First-principles data

Q: What does vdW-DF3-opt1 give for MnAl5 (P-62m) (+1.5% biaxial strain in the (0001) plane)?
A: The calculated energy gap is 0.0 eV.

Q: What does HSE give for rhombohedral Zr2ZnC (R-3m)?
A: The average DOS within approximately ±0.2 eV of the Fermi level is 0.284 states/eV per atom and the ⟨v_F⟩ is 5.773 10⁵ m/s.

Q: What does HSE give for rhombohedral ordered In0.2Al0.8Sb0.2As0.8 (R3m) (under biaxial strain of -1% in the (11-20) plane)?
A: The lowest q = 0 optical phonon frequency ν_opt (minus sign if imaginary) is 39.77 cm-1.

Task: estimate the r2SCAN+rVV10 result for cubic HfIrCo4 (F-43m).
Answer: calculated energy gap 0.0 eV

Q: What does HSE06+D3(BJ) give for trigonal ordered BiSI0.75Cl0.25 (P3m1)?
A: The volume per atom is 30 Å3/atom.

Q: What does SevenNet-l3i5 (machine-learned potential) give for tetragonal Cd2PbS2Te (I-4m2) (constrained to the Cd2HgS2Te lattice) (remark: without LO-TO splitting)?
A: The highest optical phonon frequency at Γ is 264 cm-1.

Task: estimate the WC result for monoclinic ordered Cd0.5Hg0.5SnS (Pm).
Answer: volume per atom 25 Å3/atom

Q: What does HISS give for BaSr2Zn3O6 (C2)?
A: The electron effective mass is 0.40 m_0.

Task: estimate the AM05 result for triclinic ordered BaSrTiTe1.5Se2.5 (P1) (remark: doubtful: it includes the strain energy of another functional's geometry).
Answer: enthalpy of formation -1.5 eV per atom

Q: What does SevenNet-0 (machine-learned potential) give for Mo2VN3 (Amm2)?
A: The enthalpy of formation is -0.6 eV per atom.

Task: estimate the HSE result for cubic BeSiB (F-43m).
Answer: enthalpy of formation 0.4 eV per atom

Q: What does GGA-PBEsol give for Nb6PdAu (Pm-3)?
A: The enthalpy of formation is -0.2 eV per atom.

Q: What does GGA-PBEsol give for orthorhombic PdRh2 (Immm)?
A: The resistivity ρ at 300 K is 10 μΩ·cm.

Task: estimate the PET-MAD-S 1.6 (machine-learned potential) result for cubic Ca3NF3 (Pm-3m).
Answer: lowest q = 0 optical phonon frequency ν_opt (minus sign if imaginary) 144.9 cm-1, mean phonon thermal conductivity κ_ph at a temperature of 300 K 13.49 W m-1 K-1 and mean phonon thermal conductivity κ_ph at 300 K, excluding phonon-isotope scattering 13.61 W m-1 K-1

Q: What does r²SCAN give for orthorhombic Au2HgGeS2Te2 (Fmm2)?
A: The lowest q = 0 optical phonon frequency ν_opt (minus sign if imaginary) is -32.50 cm-1.

Task: estimate the GGA-PBEsol result for SrCaSn2TeS3 (Pm) (remark: doubtful).
Answer: total (electronic + ionic) dielectric constant 31

Task: estimate the HSE result for Sn4O5 (I4/m).
Answer: enthalpy of formation -0.8 eV per atom

Task: estimate the r2SCAN+D3(BJ) result for tetragonal AuAlTe2 (I-42d).
Answer: volume per atom 29 Å3/atom

Q: What does HSE give for InAlP2 (R3m)?
A: The lowest q = 0 optical phonon frequency ν_opt (minus sign if imaginary) is 50.66 cm-1.

Q: What does r²SCAN give for orthorhombic CdHg2Se2Te (Imm2)?
A: The volume per atom is 31 Å3/atom.

Q: What does MS-PBEl give for Zr2AuZn (Cmmm)?
A: The enthalpy of formation is -0.4 eV per atom.

Task: estimate the r²SCAN result for rhombohedral Zn2ScIn3O8 (R-3m) (remark: without LO-TO splitting).
Answer: highest optical phonon frequency at Γ 606 cm-1

Task: estimate the GGA-PBEsol result for monoclinic ordered InP0.2As0.4Sb0.4 (C2/m) (+6.75% [001]/[010] shear strain).
Answer: average DOS within approximately ±0.2 eV of the Fermi level 0.481 states/eV per atom, strain energy 10.32 meV atom⁻¹ and shearing stress 1.980 GPa

Task: estimate the PBEsol+DMFT result for MnAu4 (C2/m) (remark: not the ground state).
Answer: largest screened d-shell local moment in the paramagnetic phase 3.888 Bohr magnetons and maximum instantaneous local moment of a d shell 3.975 Bohr magnetons

Q: What does rVV10 give for BaGaAlSe4 (P4/nbm) (+1.5% biaxial strain in the (001) plane, other dimensions held)?
A: The lowest q = 0 optical phonon frequency ν_opt (minus sign if imaginary) is 31.79 cm-1.

Q: What does r2SCAN+SOC give for trigonal Rh2Ga2Sn (P-3m1)?
A: The enthalpy of formation is -0.5 eV per atom.

Task: estimate the HSE result for tetragonal Ca2AgAu3In2 (P-4m2).
Answer: calculated energy gap 0.0 eV

Q: What does rSCAN give for cubic LiYAuGa (F-43m)?
A: The volume per atom is 20 Å3/atom.

Task: estimate the PET-OMAD-S (machine-learned potential) result for Sn4S5 (I4/m) (-1.2% biaxial strain in the (110) plane).
Answer: volume per atom 23 Å3/atom

Q: What does HISS give for rhombohedral Bi2Te3 (R-3m) (-3.6% uniaxial strain along [1-100], other dimensions held)?
A: The calculated energy gap is 0.9 eV.
Measurements on unstrained Bi2Te3 (tellurobismuthite, R-3m) find a band gap of 0.15 eV.

Task: estimate the r²SCAN result for monoclinic AuAg2 (C2/m) (under biaxial strain of -2.25% in the (001) plane).
Answer: average DOS within approximately ±0.2 eV of the Fermi level 0.244 states/eV per atom, strain energy 8.340 meV atom⁻¹ and average in-plane normal stress (+ tensile, − compressive) -3.755 GPa

Task: estimate the MACE-MPA-0 (machine-learned potential) result for In2BiSbO8 (Immm) (remark: without LO-TO splitting).
Answer: highest optical phonon frequency at Γ 666 cm-1